{"compound": "orthorhombic Y₂Pd₃RhGe₄", "space_group": "C222", "method": "rev-vdW-DF2", "DOS within ~0.4 eV of EF [states/eV per atom]": 0.502}
{"compound": "ScZrZn2", "space_group": "Fm-3m", "system": "neutral Zr-on-Sc antisite, 32-atom cell", "method": "DFT (PBEsol)", "DOS within ~0.4 eV of EF [states/eV per atom]": 0.822}
{"compound": "cubic Ir₇Rh", "space_group": "Fm3̄m", "system": "platinum-on-iridium substitution (next to 10 Ir and 2 Rh), 1/28 substitution", "method": "hybrid DFT (HSE06)", "DOS within ~0.4 eV of EF [states/eV per atom]": 0.718}
{"compound": "trigonal Si₃C₂Sn", "space_group": "P3m1", "system": "oxygen-on-carbon substitution (site 2 of 4), 1/12 substitution", "method": "DFT (PBEsol)", "DOS within ~0.4 eV of EF [states/eV per atom]": 0.151}
{"compound": "tetragonal SnGe₄C", "space_group": "I4̄m2", "system": "phosphorus-on-germanium substitution (next to 2 Ge and 2 Sn), 1/20 substitution", "method": "hybrid DFT (HSE06)", "DOS within ~0.4 eV of EF [states/eV per atom]": 0.124}
{"compound": "tetragonal Zr₂Pt₃PdSi₄", "space_group": "P4̄m2", "system": "neutral palladium vacancy defect, 40-atom supercell", "method": "r2SCAN+SOC", "remark": "doubtful: the average over energy may be far from the value at the Fermi level itself, and can even change the other way", "DOS within ~0.4 eV of EF [states/eV per atom]": 0.332}
{"compound": "cubic Ta₄AlS₈", "space_group": "F4̄3m", "system": "bromine-on-sulfur substitution (3-fold site), 3.12% Br doping", "method": "r2SCAN+SOC", "remark": "doubtful: the cells may differ in a second way, such as a distortion that only some of them made, so their differences needn't come from the stated change", "DOS within ~0.4 eV of EF [states/eV per atom]": 0.281}
{"compound": "tetragonal pentatitanium trisilicide (Ti₅Si₃)", "space_group": "I4/mcm", "system": "neutral carbon at an interstitial site, 32-atom supercell", "method": "DFT (PBEsol)", "DOS within ~0.4 eV of EF [states/eV per atom]": 0.922}
{"compound": "CoCuAl", "space_group": "P3m1", "system": "neutral Co-on-Al antisite, 27-atom cell", "method": "DFT (r2SCAN)", "DOS within ~0.4 eV of EF [states/eV per atom]": 0.543, "spin polarization around the Fermi energy [%]": -40.94, "net spin magnetic moment per cell [Bohr magnetons]": 14.23, "largest atomic spin magnetic moment [Bohr magnetons]": 1.622}
{"compound": "hexagonal dinickel germanide (Ni₂Ge)", "space_group": "P6₃/mmc", "system": "bismuth-on-germanium substitution, 1/12 substitution", "method": "DFT (PBEsol)", "DOS within ~0.4 eV of EF [states/eV per atom]": 0.590}
{"compound": "hexagonal YRu₆P₄", "space_group": "P6̄m2", "system": "neutral phosphorus vacancy defect (9-fold site), 33-atom supercell", "method": "DFT (r2SCAN)", "DOS within ~0.4 eV of EF [states/eV per atom]": 0.667}
{"compound": "triclinic Ta₃Si", "space_group": "P1", "method": "hybrid DFT (HSE06)", "DOS within ~0.4 eV of EF [states/eV per atom]": 0.472}